First-principles data

Si2N2O (disilicon dinitride oxide) (Cmc2_1, No. 36), +1% biaxial strain in the (001) plane, other dimensions held by PBE+D3(BJ) => conduction-band effective mass 0.45 mₑ
ordered Sn0.25Si0.75O2 (Pmmm, No. 47), +2% biaxial strain in the (001) plane by GGA-PBEsol => conduction-band effective mass 0.32 mₑ
Li6CSe (R-3m) by AM05 (remark: doubtful: the gap is so narrow that the bands may be inverted) => conduction-band effective mass 0.41 mₑ
BaGaLaO4 (I4mm, No. 107) by GGA-PBE => conduction-band effective mass 0.65 mₑ
Cd3SSe2 (Cm), -1% uniaxial strain along [001] by r²SCAN => conduction-band effective mass 0.12 mₑ
ordered Zr0.5Ti0.5O2 (I4_1/amd, No. 141), +1.5% biaxial strain in the (100) plane by GGA-PBE => conduction-band effective mass 1.28 mₑ
LuNbO4 (lutetium niobate) (P2_1, No. 4) by GGA-PBE => conduction-band effective mass 1.68 mₑ
ordered Ga0.5Al0.5P (P3m1, No. 156) by GGA-PBE (remark: doubtful) => conduction-band effective mass 0.15 mₑ
trigonal Te (P3121) by r²SCAN+D3(BJ) (remark: doubtful: the gap is so narrow that the bands may be inverted) => conduction-band effective mass 0.06 mₑ; vs measured: electron mass 0.08 m_e (density-of-states)
Ge3Si3N8 (C2), +1.6% biaxial strain in the (001) plane by PBEsol+D3(BJ) => conduction-band effective mass 0.34 mₑ
MgO6SrTi2 (I4mm, No. 107) by PBEsol+U (remark: doubtful) => conduction-band effective mass 1.03 mₑ
AgCl2Cu (R-3m, No. 166) by r²SCAN => conduction-band effective mass 0.29 mₑ
ordered Cd0.2Mg0.8O (I-4m2, No. 119) by r²SCAN => conduction-band effective mass 0.41 mₑ
GeSiO4 (C2221) by PW91 => conduction-band effective mass 0.64 mₑ
AsCaISr (Pmm2, No. 25) by optB88-vdW => conduction-band effective mass 0.27 mₑ
AlBiLu2O6 (I4/m, No. 87) by GGA-PBE => conduction-band effective mass 0.56 mₑ
KBiHf2O6 (I-42m) by LDA => conduction-band effective mass 0.47 mₑ
Al3InO8Zn2 (Cm, No. 8), +1% uniaxial strain along [100] by PBEsol+D3(BJ) => conduction-band effective mass 0.29 mₑ
AgCsF2 (R-3m, No. 166) by PBE+D3(BJ) => conduction-band effective mass 0.46 mₑ
O6Sn2TiZr (Pmm2, No. 25) by GGA-PBE (remark: doubtful) => conduction-band effective mass 0.51 mₑ
orthorhombic germanium monosulfide, -1.5% biaxial strain in the (100) plane by rev-vdW-DF2 => conduction-band effective mass 0.24 mₑ
Rb2Te (rubidium telluride) (P6_3/mmc, No. 194), at 6 GPa by vdW-DF-cx => conduction-band effective mass 0.27 mₑ
ScAlO3 (scandium aluminate) (R3, No. 146), -0.5% biaxial strain in the (0001) plane by LDA (remark: doubtful: the k-points may have missed a band edge, or a crossing of bands) => conduction-band effective mass 2.61 mₑ
Al2LiNaO4 (Pc, No. 7), -1% biaxial strain in the (100) plane by WC => conduction-band effective mass 0.44 mₑ